1L-SnS2 on polar 1L-Al2Se3 (α-In2Se3 type), 1×1 on 1×1 supercell, polar layer strained to match, on reversing its polarization from pointing away from SnS2 to pointing toward it by HSE06 on r2SCAN+rVV10 geometries (remark: not checked against measurements; rough, as the gap is nearly or fully closed) -> conduction-band offset shift Δ[E_c(SnS2) − E_c(polar layer)] -1.867 eV, change in the mean on-site electrostatic potential of SnS2 referenced to that of the polar layer 1.943 V